[DFT-PBE] Li2BC5 in P2/m, #10: total magnetic moment per atom = 0.00 μB per atom
[DFT (r2SCAN)] Os2K2Cs3O11 in P1, #1: theoretical density = 4.65 g/cm^3, crystal binding energy relative to isolated atoms = 4.30 eV per atom